Co3 Ge1 Ni5 Si3 [Pm] (+3.38% shear strain between [001] and [100]) was studied in TPSS, where its calculated electronic band gap equals 0.0 eV.
the gallium aluminum antimonide Ga2AlSb3 [P63mc] was studied in PW91, where its calculated electronic band gap equals 0.0 eV.
Within PBE0@PBE, Ge1 Si3 [P3m1] is found to have a calculated electronic band gap of 1.4 eV.
Within B3LYP, Cu2ScAlO4 [P-3m1] is found to have a calculated electronic band gap of 3.8 eV.
BaCdPF [P4/nmm] was studied in GGA-PBE, where its calculated electronic band gap equals 1.1 eV.
Within HSE06@PBE, SiO2 [P6222] is found to have a calculated electronic band gap of 7.4 eV. When SiO2 (phase not stated) is measured, the band gap is 9.0 eV (indirect).
Within LDA, As2 Mg1 O8 Si1 [Amm2] is found to have a calculated electronic band gap of 2.2 eV.
Within LDA+U, the lithium magnesium fluoride Li2Mg3F8 [R-3m] (on the lattice of Li2Mn3F8) is found to have a calculated electronic band gap of 6.0 eV.
Within rSCAN, 3C-gallium(III) phosphide is found to have a calculated electronic band gap of 1.9 eV. In experiments on it, the band gap is 2.25 eV (zincblende, indirect).
Within GGA-PBEsol, the tantalum tungsten molybdenum carbide TaW2Mo2C5 [P3m1] (+1.5% shear strain between [0001] and [1-100]) is found to have a calculated electronic band gap of 0.0 eV.
Within GGA-PBE, C1 O4 Si1 [P63mc] is found to have a calculated electronic band gap of 5.8 eV.
Within GGA-PBEsol, the titanium palladium nickel silicide Ti2PdNiSi4 [Pm] (+1.2% uniaxial strain along [001]) is found to have a calculated electronic band gap of 0.0 eV.